compound & method & migration energy barrier [eV] \\
\hline
O–Si(IV)–O pathway for silicon migration at the interface between (001) silicon and SiO2 at a strain of +0.1% (model A, around site 18, 144° and 154° Si–O–Si angles) & r2SCAN (CP2K, on a learned potential's structure) & 1.77 \\